Calculated properties

We ran r²SCAN on Ir3Rh2La2B4 in Fmmm and found that its heat of formation is -0.78 eV/atom. We ran r²SCAN on Zn3Au5La2 in Ibam and found that its heat of formation is -0.63 eV/atom. We ran r²SCAN on Ni4AgS8 in F-43m and found that its heat of formation is -0.30 eV/atom. We ran r²SCAN on Ag2YLa3 in Pmc2_1 and found that its heat of formation is -0.18 eV/atom. When ordered Ba0.25Sr0.25Ca0.5 in Cmcm is calculated with r²SCAN, the heat of formation is -0.01 eV/atom. Experiment gives N3H13S2O8 (C2/c) a formation enthalpy of -2207 kJ/mol (298 K). When N3H13S2O8 in C2 is calculated with r²SCAN+rVV10, the heat of formation is -0.96 eV/atom. When Sc2Ni6C in P4/mmm is calculated with r²SCAN, the heat of formation is -0.32 eV/atom. We ran r²SCAN+rVV10 on AgLuBaSe3 in Cmcm and found that its heat of formation is -1.75 eV/atom. We ran r²SCAN on AlScY2 in P4mm and found that its heat of formation is -0.20 eV/atom. We ran r²SCAN on PdSr2Si3 in P6/mmm and found that its heat of formation is -0.71 eV/atom. When Sn4Pd9Sr2 in P-3m1 is calculated with r²SCAN, the heat of formation is -0.57 eV/atom. We ran r²SCAN+rVV10 on La6AsP5 in C2/m and found that its heat of formation is -1.82 eV/atom. When La2Ru3B5 in C2 is calculated with r²SCAN, the heat of formation is -0.56 eV/atom. We ran r²SCAN+U on PtMnSr2O6 in I4/m and found that its heat of formation is -2.11 eV/atom. When Pb3CdCa5 in P6_3/mcm is calculated with r²SCAN, the heat of formation is -0.61 eV/atom. When Pt5Cu2Au in Pbam is calculated with r²SCAN, the heat of formation is -0.09 eV/atom. When CdHCl3 in P21/m is calculated with r²SCAN+rVV10, the heat of formation is -1.09 eV/atom. We ran r²SCAN on Ga4ZnPt3Ca2 in P-4m2 and found that its heat of formation is -0.82 eV/atom. When PtAsBr in P4_2/mmc is calculated with r²SCAN+rVV10, the heat of formation is -0.41 eV/atom. When PbCdZnO4 in Imma is calculated with r²SCAN, the heat of formation is -1.21 eV/atom. When Mg2CaSe3 in Immm is calculated with r²SCAN, the heat of formation is -1.72 eV/atom. When CuSc in Cmcm is calculated with r²SCAN, the heat of formation is -0.24 eV/atom. We ran r²SCAN on Rh5SrAs2 in Immm and found that its heat of formation is -0.56 eV/atom. When Pt12NiMn3 in P4/mmm is calculated with r²SCAN, the heat of formation is -0.40 eV/atom.